Computed values

Within r²SCAN ΔSCF on r²SCAN+rVV10 geometries, a surface Al atom (bonded to 3 N, and to C of the adsorbate; 1.7 Å below the adsorbate-free surface's top heavy atom) beside intact adsorbed InMe3 on AlN(0001) with a 3:4 ratio of adsorbed F to top-layer Al (1.00 nm⁻² coverage) (remark: its lab check passed, but had no case like this; the slab has an unscreened polarization field; partly dissociated, with a bond stretched by over 18%; the slab's own field lowers the top's lines by roughly 0.55 eV against the substrate's; at best metastable, as a reacted form is lower; a bond of the surface opens) is found to have an Al 2p3/2 BE shift from the substrate signal of -0.70 eV and an Al 2p3/2 BE shift from the substrate line (initial-state part only) of -0.76 eV.
A surface Al atom (bonded to 3 O, and to F of the adsorbate; 0.3 Å above the adsorbate-free surface's top heavy atom; one of 3 alike) beside the adsorbed product of the step WF5* → WF4* + F* (earlier: WF6 dissociates at its bond to F) on clean α-Al₂O₃(0001) slab (0.73 nm⁻² coverage) was studied in PBEsol ΔSCF on r²SCAN+rVV10 geometries (remark: its lab check passed, but had no case like this; the product may have lower forms), where its Al 2p3/2 BE shift from the substrate signal equals 0.79 eV.